With r²SCAN ΔSCF, we obtain for an O atom (neighbours Ga at 1.82 Å (which has 4 O), Zn at 1.92 Å (4 O), Zn at 1.99 Å (4 O); 2.47 Å from the defect) at interstitial H (charge -1; as H on metal; nearest metals Zn at 1.7 Å, In at 2.0 Å, Ga at 2.4 Å, Zn at 3.0 Å and Ga at 3.1 Å) in amorphous InGaZnO4 generated with a cooling rate of 3 K/ps (remark: not checked against measurements; a learned potential made the glass; usually not the lowest form at this charge; without the cell's charged background, about 0.2 eV higher per unit of positive charge) an E_B(O 1s) − ⟨E_B(O 1s, defect-free film)⟩ of -0.54 eV.
With PBEsol ΔSCF on HSE06 geometries, we obtain for an O atom (bonded to 1 Si at 1.64 Å and 2 Al at 1.87 to 1.92 Å; 0.5 Å into the amorphous SiO2 from the SiO2/Al2O3 interface nearest the channel's lower face) in a stack of Al2O3/SiO2 on Si(001) (remark: atoms' shifts narrowly missed their lab check; one small model of the interface) an O 1s binding energy shift with respect to the average peak position within the amorphous SiO2 on the upper surface of the channel of 0.18 eV, an O 1s ΔBE (initial-state part, ref. mean BE inside a-SiO2 on the top side of the channel) of 0.33 eV and an O 1s final-state shift vs. the mean peak position inside the a-SiO2 on the channel's top face of -0.15 eV.
Calculations on an O atom (neighbours In at 2.02 Å (which has 6 O), In at 2.04 Å (5 O), In at 2.18 Å (6 O); 3.59 Å from the defect) at interstitial H (charge -1; as H on metal; nearest metals In at 1.8 Å, In at 2.2 Å, In at 2.8 Å, In at 3.4 Å and In at 3.5 Å) in amorphous In2O3 (a-In2O3) with r²SCAN ΔSCF (remark: not checked against measurements; a learned potential made the glass; usually not the lowest form at this charge; without the cell's charged background, about 0.2 eV higher per unit of positive charge) yield an E_B(O 1s) − ⟨E_B(O 1s, defect-free film)⟩ of -0.32 eV.
With PBEsol ΔSCF on r²SCAN geometries, we obtain for Si on Zn's site next to a vacancy of Zn in wurtzite ZnO [P63mc] (charge 0, atom: O with 3 Zn at 1.88 to 1.89 Å, 2.1 Å from the defect) (remark: such values missed their lab check) a ΔE_B(O 1s) relative to the perfect crystal of -1.19 eV.
With HSE06 ΔSCF, we obtain for an O atom (bonded to 3 Al at 1.85 to 1.99 Å; 3.4 Å from the defect's centre; 1.6 Å into the amorphous Al2O3 from the interface) at interstitial H (charge +1; 2.2 Å into the amorphous Al2O3 from the interface) in a stack of amorphous Al2O3 with an amorphous ZrO2 overlayer (remark: atoms' shifts narrowly missed their lab check; one small model of the interface; includes a wider rearrangement of the stack; includes this model's interface dipole) a ΔBE(O 1s) vs. the interior mean of defect-free amorphous ZrO2 of 1.23 eV.
Calculations on an O atom (bonded to 1 Si at 1.67 Å and 2 Al at 1.93 to 2.08 Å; 0.8 Å into the amorphous Al2O3 from the interface at the Si face (0001) of 4H-SiC) in a stack of heterostructure of Al2O3 on 4H-SiC with (0001) substrate orientation with HSE06 ΔSCF (remark: atoms' shifts narrowly missed their lab check; one small model of the interface) yield an O 1s binding energy shift relative to the average inside the amorphous Al2O3 of -0.56 eV.
With HSE06 ΔSCF on r²SCAN+rVV10 geometries, we obtain for an O atom (in C2H6GaO3; bonded to H and O; accepting 2 H bonds from O, donating an H bond to O) of the adsorbed product of the step O-GaMe2* + O3 → O-GaMe(CH2-OOOH)* (earlier: GaMe3 binds at O-H and loses Me as CH4) on α-cristobalite SiO2 (101) with silanol number α_OH = 4.9 nm⁻² (single silanols) (coverage 0.61 per nm²) (remark: not checked against measurements; the product may have lower forms) an O 1s CLS vs. O-bonded O in gas-phase O3 of -2.86 eV.
With r²SCAN ΔSCF on HSE06 geometries, we obtain for an O atom (bonded to 1 H at 0.99 Å, 1 Ga at 1.89 Å, 1 In at 2.15 Å and 1 Zn at 2.27 Å; bonded to the added H; 1.4 Å into the amorphous InGaZnO4 from the interface) at an O vacancy with added 2 H (charge +2; 1.0 Å into the amorphous SiO2 from the interface) in a stack of amorphous InGaZnO4 with an amorphous SiO2 overlayer (remark: atoms' shifts narrowly missed their lab check; one small model of the interface; includes a wider rearrangement of the stack) a ΔBE(O 1s) vs. the interior mean of defect-free amorphous InGaZnO4 of 1.81 eV.
Calculations on an O atom (neighbours In at 2.08 Å (which has 5 O), In at 2.08 Å (5 O), In at 2.13 Å (6 O)) in In-Ga-O in the amorphous phase (In:Ga at. ratio 3:1) (defect-free, quenched sample 2) with r²SCAN ΔSCF (remark: not checked against measurements; a learned potential made the glass) yield an E_B(O 1s) − ⟨E_B(O 1s, defect-free film)⟩ of 0.02 eV.
Calculations on an O atom (neighbours Ga at 1.86 Å (which has 4 O), Zn at 2.06 Å (4 O), In at 2.12 Å (6 O), In at 2.23 Å (6 O)) in amorphous mixed oxide of indium, gallium and zinc in the atomic proportions 1:1:2 (defect-free, quenched sample 5) with HSE06 ΔSCF on r²SCAN geometries (remark: not checked against measurements; a learned potential made the glass) yield an E_B(O 1s) − ⟨E_B(O 1s, defect-free film)⟩ of 0.46 eV.
Calculations on an interstitial Rh atom in monoclinic hafnium(IV) oxide (charge +1, atom: O with 1 Rh at 2.04 Å and 3 Hf at 2.10 to 2.21 Å, 2.0 Å from the defect) with r²SCAN ΔSCF (remark: such values missed their lab check) yield a ΔE_B(O 1s) relative to the same site in the perfect lattice of 0.77 eV, an O 1s core-level shift with respect to the site-averaged pristine bulk value of 0.53 eV, an O 1s BE shift due to initial-state effects, relative to the same lattice site in the pristine bulk of 0.98 eV and a final-state contribution to the O 1s core-level shift relative to the same site in the perfect crystal of -0.21 eV.
Calculations on an O atom (neighbours Ga at 1.82 Å (which has 4 O), Zn at 2.01 Å (5 O), In at 2.03 Å (5 O)) in amorphous In-Ga-Zn oxide (In:Ga:Zn = 4:2:3) (defect-free, quenched sample 4) with r²SCAN ΔSCF (remark: not checked against measurements; a learned potential made the glass) yield an E_B(O 1s) − ⟨E_B(O 1s, defect-free film)⟩ of 0.04 eV.
Calculations on an O atom (bonded to 2 Si at 1.61 to 1.63 Å with an angle of 166°; 1.6 Å from the defect's centre; 0.4 Å into the amorphous SiO2 from the interface) at a Si dangling bond (backed by two Si and one O) (charge 0; spin moment 1 μB; 0.8 Å into the Si from the interface) in a stack of SiO2 on Si(001) under 1.5% biaxial compression with PBEsol ΔSCF on HSE06 geometries (remark: atoms' shifts narrowly missed their lab check; one small model of the interface; the mean of any spin-split line) yield a ΔBE(O 1s) vs. the interior mean of defect-free amorphous SiO2 of -1.02 eV.
Calculations on an O atom (neighbours Ga at 1.90 Å (which has 6 O), Zn at 2.02 Å (4 O), In at 2.12 Å (5 O), In at 2.29 Å (6 O)) in amorphous mixed oxide of indium, gallium and zinc in the atomic proportions 2:1:1 (defect-free, quenched sample 3) with HSE06 ΔSCF on r²SCAN geometries (remark: not checked against measurements; a learned potential made the glass) yield an E_B(O 1s) − ⟨E_B(O 1s, defect-free film)⟩ of 0.16 eV.
Calculations on an O atom (in C5H3F6O2; bonded to H and C; donating an H bond to O) of reacted hexafluoroacetylacetone (enol) (turned into C5H3F6O2 (with H from the slab, on Si)) on dimerized Si(100) (2×1) with a monolayer of H, one on each dimer atom (coverage 0.85 per nm²) with r²SCAN ΔSCF on r²SCAN+rVV10 geometries (remark: not checked against measurements; other products may be lower) yield a core-level O 1s binding-energy shift (relative to O bonded to H and C in gaseous Hhfac) of -2.31 eV, an initial-state part of the O 1s shift (relative to O bonded to H and C in gaseous Hhfac) of -1.26 eV and a final-state (screening) part of the O 1s shift (relative to O bonded to H and C in gaseous Hhfac) of -1.05 eV.
Calculations on an O atom (bonded to 1 Si at 1.73 Å and 2 Al at 1.83 to 1.85 Å; 4.2 Å from the defect's centre; 1.3 Å into the amorphous Al2O3 from the interface) at an O vacancy with added H (charge -1; 1.2 Å into the amorphous Al2O3 from the interface) in a stack of amorphous Al2O3 on amorphous SiO2 with r²SCAN ΔSCF on HSE06 geometries (remark: atoms' shifts narrowly missed their lab check; one small model of the interface; atoms move off their sites) yield a ΔBE(O 1s) vs. the interior mean of defect-free amorphous Al2O3 of -0.47 eV.
Calculations on an O atom (neighbours Zn at 2.02 Å (which has 5 O), In at 2.12 Å (5 O), In at 2.19 Å (6 O), In at 2.23 Å (6 O); 2.54 Å from the defect) at an O vacancy (charge 0; the missing O was bonded to 4 In; nearest metals In at 1.7 Å, In at 2.3 Å, In at 2.6 Å, In at 2.7 Å and Ga at 3.4 Å) in amorphous mixed oxide of indium, gallium and zinc in the atomic proportions 10:1:1 with LAK ΔSCF on r²SCAN geometries (remark: not checked against measurements; a learned potential made the glass; it may ionize in a larger cell) yield an E_B(O 1s) − ⟨E_B(O 1s, defect-free film)⟩ of -0.39 eV.
With HSE06 ΔSCF, we obtain for an O atom (bonded to 1 H at 0.97 Å, 1 Zn at 1.98 Å and 1 Hf at 2.24 Å; bonded to the added H; 1.2 Å into the amorphous InGaZn4O7 from the interface) at an O vacancy with added NH (charge +4; 0.4 Å into the amorphous InGaZn4O7 from the interface) in a stack of amorphous InGaZn4O7 with an amorphous HfO2 overlayer (remark: atoms' shifts narrowly missed their lab check; one small model of the interface; includes a wider rearrangement of the stack; atoms move off their sites; the passivant doesn't stay bonded at the defect) a XPS binding-energy shift of O 1s from the same atom's defect-free value of 2.39 eV.
With r²SCAN ΔSCF, we obtain for an O atom (neighbours Ga at 1.83 Å (which has 3 O), Zn at 1.89 Å (4 O), Zn at 2.08 Å (4 O); 2.8 Å from the defect) at an O vacancy holding two H (charge 0; as two H on metals; the missing O was bonded to 2 Ga and 1 Zn; nearest metals Ga at 1.7 Å, Zn at 2.0 Å, Ga at 2.0 Å, Ga at 3.1 Å and In at 3.4 Å) in amorphous mixed oxide of indium, gallium and zinc in the atomic proportions 1:3:2 (remark: not checked against measurements; a learned potential made the glass) an E_B(O 1s) − ⟨E_B(O 1s, defect-free film)⟩ of -0.26 eV.
Calculations on an O atom (bonded to 3 Al at 1.77 to 1.92 Å; 2.7 Å from the defect's centre; 3.8 Å into the amorphous Al2O3 from the electrode's outer plane) at H on O's site (1.8 Å into the amorphous Al2O3 from the electrode's outer plane) in a stack of amorphous Al2O3 between TiN(001) electrodes with 5.2 more O per nm² with PBEsol ΔSCF on r²SCAN geometries (remark: atoms' shifts narrowly missed their lab check; one small model of the interface; the stack has a lower, rebuilt form) yield a XPS binding-energy shift of O 1s from the same atom's defect-free value of 0.10 eV, an O 1s binding-energy shift excluding final-state screening, vs. the same atom with no defect of 0.14 eV and a core-hole screening contribution to the O 1s shift with respect to the same atom in the absence of the defect of -0.04 eV.
With r²SCAN ΔSCF on HSE06 geometries, we obtain for an O atom (bonded to 2 Al at 1.75 to 1.84 Å and 1 Hf at 2.28 Å; 0.8 Å into the amorphous Al2O3 from the interface) in a stack of o-phase Hf0.5Zr0.5O2(100) on an amorphous Al2O3 layer (remark: atoms' shifts narrowly missed their lab check; one small model of the interface; the alloy is an ordered stand-in; includes this model's interface dipole) an O 1s XPS chemical shift referenced to the mean line in the interior of the orthorhombic Hf0.5Zr0.5O2 of 0.53 eV.
With r²SCAN ΔSCF, we obtain for an O atom (neighbours Ga at 1.87 Å (which has 4 O), Ga at 1.90 Å (5 O), Ga at 1.93 Å (4 O); 2.35 Å from the defect) at interstitial H (charge -1; as H on metal; nearest metals Ga at 1.7 Å, Ga at 1.8 Å, Ga at 2.3 Å, Ga at 2.8 Å and In at 3.3 Å) in In-Ga-O in the amorphous phase (In:Ga at. ratio 1:5) (remark: not checked against measurements; a learned potential made the glass; usually not the lowest form at this charge; without the cell's charged background, about 0.2 eV higher per unit of positive charge) an E_B(O 1s) − ⟨E_B(O 1s, defect-free film)⟩ of -0.13 eV.
With HSE06 ΔSCF on r²SCAN geometries, we obtain for an O atom (neighbours Ga at 1.82 Å (which has 4 O), Zn at 1.98 Å (4 O), Zn at 2.16 Å (4 O), Zn at 2.19 Å (5 O); 2.8 Å from the defect) at an O vacancy holding one H (charge +1; as H on metal; the missing O was bonded to 2 Ga and 2 Zn; nearest metals Ga at 1.9 Å, Zn at 2.1 Å, Zn at 2.5 Å, Ga at 3.0 Å and Zn at 3.1 Å) in amorphous In-Ga-Zn oxide (In:Ga:Zn = 1:3:6) (remark: not checked against measurements; a learned potential made the glass; without the cell's charged background, about 0.2 eV higher per unit of positive charge) an E_B(O 1s) − ⟨E_B(O 1s, defect-free film)⟩ of -0.23 eV.
With PBEsol ΔSCF on r²SCAN geometries, we obtain for a Pd-on-Zr substitution in monoclinic zirconium(IV) oxide [#14] (charge -2, atom: O with 1 Pd at 1.97 Å and 2 Zr at 2.00 to 2.15 Å, 2.0 Å from the defect) (remark: such values missed their lab check) a ΔE_B(O 1s) relative to the same site in the perfect lattice of -0.33 eV and an O 1s core-level shift with respect to the site-averaged pristine bulk value of -0.55 eV.